We ran r2SCAN+rVV10 on the ligand transfer F* + Si(CH3)4 → CH3* + SiF(CH3)3, which hands CH3 to a top La atom (originally bonded to 9 F) on LaF3(0001) (1.33 nm² cell) (remark: other bonds change too) and found that its ΔE$_{ZPE}$ for the reaction, from isolated reactants to isolated products is -0.04 eV.
We ran r2SCAN+rVV10 on AsH$_{3}$ adsorbed at the hydroxylated (001) surface of anatase TiO$_{2}$, with a terminal OH density of 4.7 nm⁻² (coverage 0.78 per nm², intact) (remark: not checked against measurements; the real surface's reconstruction is left out) and found that its adsorption energy (negative if bound) is -0.34 eV.